Computed values

Task: estimate the HSE06 result for N on O's site near the interface of amorphous Al2O3 on amorphous In3GaZn2O8 (6.9 Å into the amorphous In3GaZn2O8 from interface 1, at a site bonded to 1 Ga + 1 In + 2 Zn) (remark: one site in one model).
Answer: net spin moment (charge state +3) 2 μB, length of the N atom's shortest bond, to O (charge state +3) 1.228 Å, intrinsic atomic orbital (IAO) charge of the N atom (charge state +3) -0.42 e and largest Hirshfeld spin of one atom, on N (charge state +3) 0.94 μB

Task: estimate the HSE06 result for interstitial hydrogen near the interface between amorphous Al₂O₃ and the underlying amorphous SiO₂ (2.6 Å into the amorphous Al2O3 from interface 1, bonded to 1 O at charge +1, bonded to 2 Al at charge -1) (remark: one site in one model).
Answer: net spin moment (charge state +1) 0.00 μB, length of the H atom's shortest bond, to O (charge state +1) 0.983 Å and intrinsic atomic orbital (IAO) charge of the H atom (charge state +1) 0.38 e

Task: estimate the HSE06 result for an O vacancy with added F near the interface of Al2O3 on As-terminated GaAs(001) (1.8 Å into the amorphous Al2O3 from interface 1, the upper As-terminated (001) face of GaAs against Al2O3) (remark: one site in one model; its depth differs with its charge).
Answer: net spin moment (charge state -1) 0.00 μB, length of the F atom's shortest bond, to Al (charge state -1) 1.887 Å and intrinsic atomic orbital (IAO) charge of the F atom (charge state -1) -0.50 e

Q: What does HSE06 give for an N vacancy with added H near the interface of Al2O3 on GaN(0001) (1.5 Å into the GaN from interface 1, the Ga face, (0001), of GaN against Al2O3) (remark: one site in one model; its depth differs with its charge)?
A: The net spin moment (charge state 0) is 0.00 μB, the length of the H atom's shortest bond, to Ga (charge state 0) is 1.658 Å and the intrinsic atomic orbital (IAO) charge of the H atom (charge state 0) is -0.18 e.

Q: What does HSE06 give for a vacant O site with H and F introduced, near the interface of amorphous Al₂O₃ on amorphous InGaZnO₄ (5.1 Å into the amorphous Al2O3 from interface 1) (remark: one site in one model)?
A: The net spin moment (charge state 0) is 0.00 μB.

Q: What does HSE06 give for an interstitial C atom close to the interface between Al₂O₃ and 4H-SiC(0001) (0.5 Å into the amorphous Al2O3 from interface 2, the C face, (000-1), of 4H-SiC against Al2O3, bonded to 1 C + 3 Si at charge +2, bonded to 2 Al + 1 C + 1 Si at charge -4) (remark: one site in one model; involves a charge that breaks a bond of the interface's own)?
A: The net spin moment (charge state -3) is 1 μB, the length of the C atom's shortest bond, to O (charge state -3) is 1.424 Å, the intrinsic atomic orbital (IAO) charge of the C atom (charge state -3) is -0.16 e and the largest Hirshfeld spin of one atom, on C (charge state -3) is 0.50 μB.

Q: What does r2SCAN+rVV10 give for a single chlorine atom on a pristine suspended single-layer 1H-MoS₂ membrane (at the transition state for passing through) (remark: bonds of the sheet break open; new bonds form within the sheet)?
A: The net spin moment is 1 μB, the size of the largest atomic moment that opposes the main one (in its PAW sphere) is 0.38 μB and the size of the largest atomic moment (in its PAW sphere) is 0.48 μB.

Task: estimate the HSE06 result for C on N's site beside a vacancy of N in free-standing monolayer h-BN (remark: such sites, shapes and spins missed their lab check).
Answer: net spin moment (charge -1) 1 μB, distance from the C atom to its nearest neighbour, B (charge -1) 1.47 Å and Bader charge of the C atom (charge -1) -2.57 e

Task: estimate the HSE06 result for interstitial oxygen near the interface between amorphous HfO₂ and the underlying amorphous Al₂O₃ (3.1 Å into the amorphous HfO2 from interface 1, bonded to 2 Hf + 1 O at charge +2, bonded to 3 Hf at charge -2) (remark: one site in one model).
Answer: net spin moment (charge state +2) 0.00 μB, length of the O atom's shortest bond, to O (charge state +2) 1.419 Å and intrinsic atomic orbital (IAO) charge of the O atom (charge state +2) -0.45 e

Q: What does HSE06 give for a dangling bond on a Ga atom bonded to three N, with H added, near the interface of Si₃N₄ on GaN(11̄00) (0.6 Å into the GaN from interface 1) (remark: one site in one model)?
A: The net spin moment (charge state +1) is 1 μB and the largest Hirshfeld spin of one atom, on N (charge state +1) is 0.50 μB.

Task: estimate the RPBE-D3(0) on r2SCAN+rVV10 geometries result for one H2O molecule on free-standing graphene with a four-atom hole (one C and its three neighbours) (at the transition state for passing through) (remark: the spin state depends on the k-mesh).
Answer: net spin moment 0.91 μB

Task: estimate the HSE06 result for a regular O atom (as a self-trapping site) near the interface of SiO2 on the polar faces of 4H-SiC (1.0 Å into the amorphous SiO2 from interface 1, the Si face, (0001), of 4H-SiC against SiO2, at a site bonded to 2 Si) (remark: one site in one model).
Answer: net spin moment (charge state 0) 0.00 μB

Task: estimate the HSE06 result for interstitial In near the a-SiO₂/a-InGaZnO₄ interface (model 2) (2.3 Å into the amorphous InGaZnO4 from interface 1, bonded to 4 O at charge +3) (remark: one site in one model; the defect moves or rebonds away from this site).
Answer: net spin moment (charge state +3) 0.00 μB, length of the In atom's shortest bond, to O (charge state +3) 2.071 Å and intrinsic atomic orbital (IAO) charge of the In atom (charge state +3) 1.25 e

Q: What does HSE06 give for a Ge vacancy near the SiO₂/Si₀.₇₅Ge₀.₂₅(001) interface (Si₀.₇₅Ge₀.₂₅ strained to Si) (4.7 Å into the Si0.75Ge0.25 from interface 2, at a site bonded to 1 Ge + 3 Si) (remark: one site in one model; the defect moves or rebonds away from this site)?
A: The net spin moment (charge state -1) is 1 μB, the shortest distance across the vacancy, Si-Si (charge state -1) is 2.42 Å and the largest Hirshfeld spin of one atom, on Si (charge state -1) is 0.41 μB.

Task: estimate the HSE06 result for an O vacancy near the interface of amorphous Al2O3 on ZnO(11-20) (4.2 Å into the amorphous Al2O3 from interface 1, at a site bonded to 3 Al) (remark: one site in one model).
Answer: net spin moment (charge state 0) 0.00 μB and shortest distance across the vacancy, Al-Al (charge state 0) 2.65 Å

Q: What does r2SCAN give for an interstitial cobalt impurity in amorphous hydrogenated silicon-rich nitride (SiN:H, 13% H) (charge -1, mean over cells' lowest sites) (remark: the glass is a bond-switching model)?
A: The net spin moment is 1 μB.

Task: estimate the HSE06 result for a near-interface Ge vacancy in GeO₂/Ge(001) (7.9 Å into the Ge from interface 1, at a site bonded to 4 Ge) (remark: one site in one model).
Answer: net spin moment (charge state -3) 1 μB, shortest distance across the vacancy, Ge-Ge (charge state -3) 3.07 Å and largest Hirshfeld spin of one atom, on Ge (charge state -3) 0.18 μB

Task: estimate the HSE06 result for V_O + H near the Al₂O₃/Ge(001) interface (0.4 Å into the amorphous Al2O3 from interface 1, the upper (001) face of Ge against Al2O3) (remark: one site in one model; its rebonding leaves an atom further out short of a bond).
Answer: net spin moment (charge state -1) 0.00 μB, length of the H atom's shortest bond, to Ge (charge state -1) 1.526 Å and intrinsic atomic orbital (IAO) charge of the H atom (charge state -1) -0.01 e

Q: What does HSE06 give for interstitial In near the interface of amorphous Al2O3 on amorphous InGaZn4O7 (4.7 Å into the amorphous InGaZn4O7 from interface 2, bonded to 5 O at charge +3) (remark: one site in one model; the defect moves or rebonds away from this site)?
A: The net spin moment (charge state +3) is 0.00 μB, the length of the In atom's shortest bond, to O (charge state +3) is 1.999 Å and the intrinsic atomic orbital (IAO) charge of the In atom (charge state +3) is 1.13 e.

Q: What does HSE06 give for a near-interface Ge vacancy in SiO₂/Ge(001) (2.0 Å into the Ge from interface 1, at a site bonded to 4 Ge) (remark: one site in one model)?
A: The net spin moment (charge state -1) is 1 μB, the shortest distance across the vacancy, Ge-Ge (charge state -1) is 2.99 Å and the largest Hirshfeld spin of one atom, on Ge (charge state -1) is 0.42 μB.

Q: What does HSE06 give for a Si dangling bond (backed by three Si, a centre of the Pb family) with Al in place of the Si near the interface of SiO2 on Si(001) (model 3) (0.9 Å into the Si from interface 1) (remark: one site in one model)?
A: The net spin moment (charge state 0) is 0.00 μB, the length of the Al atom's shortest bond, to Si (charge state 0) is 2.362 Å and the intrinsic atomic orbital (IAO) charge of the Al atom (charge state 0) is 0.21 e.

Task: estimate the HSE06 result for a near-interface H interstitial at coherently strained Al₀.₅Ga₀.₅N on GaN(0001) (6.3 Å into the Al0.5Ga0.5N from interface 1, the Ga face, (0001), of GaN against Al0.5Ga0.5N, bonded to 1 Ga + 1 N at charge +1, bonded to 2 Al + 1 Ga at charge -1) (remark: one site in one model; its depth differs with its charge).
Answer: net spin moment (charge state -1) 0.00 μB, length of the H atom's shortest bond, to Al (charge state -1) 1.768 Å and intrinsic atomic orbital (IAO) charge of the H atom (charge state -1) -0.29 e

Q: What does HSE06+D3(BJ) give for an S vacancy plus F close to the interface between amorphous HfO₂ and a WS₂ monolayer (1.5 Å into the monolayer WS2 from interface 1) (remark: one site in one model; its depth differs with its charge)?
A: The net spin moment (charge state -2) is 1 μB, the length of the F atom's shortest bond, to Hf (charge state -2) is 1.944 Å, the intrinsic atomic orbital (IAO) charge of the F atom (charge state -2) is -0.54 e and the largest Hirshfeld spin of one atom, on W (charge state -2) is 0.46 μB.

Task: estimate the HSE06 result for a V_O+NH defect near the interface of orthorhombic-phase Hf₀.₅Zr₀.₅O₂(100) on amorphous Al₂O₃ (0.7 Å into the amorphous Al2O3 from interface 1) (remark: one site in one model).
Answer: net spin moment (charge state 0) 0.00 μB